Simulation summary

Compound & System & Functional & Remark & log10 of the W(110)/Si₃N₄ uptake rate ratio at 150 °C \\
\hline
uncovered W(110) vs. NH₂/NH-terminated amorphous Si₃N₄ (4.3 and 4.3 per nm² respectively) & initial uptake of HfCl4 after the inhibitor CF3COOH (100 Pa; a full layer wherever it stays), precursor pressure of 10 Pa & transition-state theory on optB88-vdW//r²SCAN+rVV10 (no better than guessing on published processes) & r2SCAN+rVV10 missed its lab check on sticking probabilities; first steps on ideal surfaces, not a film's selectivity; one patch of a glass that a learned potential made; the slab has a lower form; this approach missed its lab check on selectivity; uptake on Si3N4 is rough; uptake on W(110) is rough & 8.9 \\